Simulation summary

PBEsol+SOC run on BaCo2Ge2 (No. 139) finished: density of states within about 0.2 eV of the Fermi level = 0.401 states/eV per atom
DFT-HSE06 run on TiRuW2N4 (Amm2) finished: density of states within about 0.2 eV of the Fermi level = 0.215 states/eV per atom
optB88-vdW run on Ag2ZnIn (I-4m2) finished: density of states within about 0.2 eV of the Fermi level = 0.331 states/eV per atom, mean Fermi velocity = 9.466 10⁵ m/s
DFT (LDA) run on Sr2RuGa (No. 160), P = 3 GPa finished: density of states within about 0.2 eV of the Fermi level = 0.854 states/eV per atom, mean Fermi velocity = 3.036 10⁵ m/s
TPSS run on zinc selenide (No. 225), biaxially strained by +3% in the (001) plane finished: density of states within about 0.2 eV of the Fermi level = 0.329 states/eV per atom, mean Fermi velocity = 4.253 10⁵ m/s, energy relative to the unstrained cell = 6.865 meV/atom, mean in-plane stress, positive in tension = 3.644 GPa
r2SCAN+SOC run on HfZr2 (No. 191) finished: density of states within about 0.2 eV of the Fermi level = 0.712 states/eV per atom, mean Fermi velocity = 3.666 10⁵ m/s
LAK run on YRhPdIn (F-43m) finished: density of states within about 0.2 eV of the Fermi level = 0.635 states/eV per atom, mean Fermi velocity = 5.093 10⁵ m/s
vdW-DF-cx run on MnRuP4 (No. 10), using the MnRuAs4 cell parameters finished: density of states within about 0.2 eV of the Fermi level = 0.333 states/eV per atom, spin polarisation near the Fermi level = -92.93 %, largest spin moment on one atom = 1.179 μB